formula & symmetry & case & functional & result \\
\hline
ordered Ga₀.₈Al₀.₂P & I-4m2 & - & PBE & electron band mass 0.36 m_0 \\
ordered Sc₀.₄In₀.₄Ga₀.₂N & R3m & +3% uniaxial strain along [0001] & PBEsol & electron band mass 0.34 m_0 \\
Ba₂TiSnO₆ & P4mm & -1.5% uniaxial strain along [110] & PBEsol & mean atomic volume 13.4 A^3/atom \\
ordered InGa₀.₅Al₀.₅O₃ & R3 & - & PBEsol & ΔHf -2.07 eV atom⁻¹ \\
ordered AlTe₀.₅Se₀.₂₅S₀.₂₅ & Pm & - & TASK & theoretical E_gap 2.44 eV \\
Zn2VSeO7 & P21 & - & r²SCAN & theoretical gap between occupied and unoccupied bands at the sampled k-points (may overestimate the band gap, reported as 0 below 0.1 eV) 0.00 eV \\
ordered In₀.₇₅Al₀.₂₅P₀.₅As₀.₅ & Pmm2 & +3% biaxial strain in the (001) plane & PBE & unit cell dimension a 4.324 Å; length of lattice vector b 4.340 Å; unit-cell parameter c 11.54 Å; ρ 4.472 g/cc; mean nearest-neighbor separation 2.572 Å; minimum first-shell distance around In 2.606 Å \\
Tl2Ba2CuO6 & I4/mmm & +4.5% uniaxial strain along [110] & PBE & DOS within ~0.4 eV of EF 0.116 states/eV per atom; E_strained − E_unstrained 8.913 meV per atom; uniaxial tensile stress (negative in compression) 3.802 GPa \\